DFT results

Q: What does HSE06 give for the point defect Al_{Ge} in alpha-quartz germanium dioxide (charge 0, spin 1/2, about C1 symmetry, nucleus: Ge with 4 O at 1.72 to 1.75 Å, 3.97 Å from the atom with the most spin) (remark: HSE06, which gave the structure, may spread the hole too far)?
A: The quadrupole coupling eQVzz/h of ⁷³Ge is 16.8 MHz, the field-gradient asymmetry η is 0.53, the net spin on the atom (in its Voronoi cell) is -0.001 electrons, the net s spin on the atom (in its PAW sphere) is -0.001 electrons, the net p spin on the atom (in its PAW sphere) is -0.002 electrons and the net d spin on the atom (in its PAW sphere) is 0.002 electrons.